DFT results

monoclinic (P21/c) ZrO$_{2}$ where La and Y occupy 6.25% and 6.25% of the cation sites and compensating vacancies occupy 3.12% of the O sites, zero external stress, random alloy modelled by one Zr$_{28}$La$_{2}$Y$_{2}$O$_{62}$ SQS by HSE06 → mean static permittivity (at fixed strain) 20.0, lowest principal static permittivity (at fixed strain) 17.4, middle principal static permittivity (at fixed strain) 20.5, highest principal static permittivity (at fixed strain) 22.1
perovskite SrTiO3 with 4 Ca for Sr in 8 formula units, one quasi-random cell, (001) film at -3% biaxial strain, space group P42mc, pseudocubic axes a ≤ b, single domain at 0 K and fixed strain by r2SCAN+rVV10 with PBEsol's Born charges and ε∞ (remark: this method missed its lab check; the perovskite cell's tilts and polarity may come from its cation order; for one orientation of the dopants; the cell is polar, so this may be a frozen ferroelectric's response; omits the quantum motion that keeps real SrTiO3 non-polar) → mean static permittivity 40.2, static permittivity normal to the film 27.8, static permittivity along a 46.5, static permittivity along b 46.5, static permittivity along c 27.8